Computed values

compound  space group  case  theory  remark  result
fcc U  -  NSP calculation  DFT-PBE  -  formation energy per atom 0.4 eV atom⁻¹
sodium-doped SnS with a dopant concentration of 10^18.1 cm⁻³, annealed at 350 °C after growth at 500 °C, an anion share of 1 and a hydrogen partial pressure of 10^−4 bar  -  -  VASP (PBEsol with hybrid band edges)  hydrogen from H2 or its compound with the anion, whichever gives it the lower chemical potential; in holes, at the solubility limit  log10 of the doping limit in cm⁻³ 20.23
uncomplexed tin point defect in Y2O3 with μ(O) at −3 eV relative to its reference  -  -  VASP (PBEsol, Makov-Payne)  -  first-electron thermal trap depth below the CBM 1.04 eV; structural relaxation energy associated with the first electron 1.17 eV; effective U -0.479 eV; E_bind 0.000 eV
TiAs2O7  C2  -  DFT-r2SCAN  -  formation energy per atom -1.9 eV atom⁻¹